According to PET-OMat-S (machine-learned potential), NiCo$_{2}$Sn$_{2}$ in P3m1, No. 156 has a volume of 16 Å³/atom.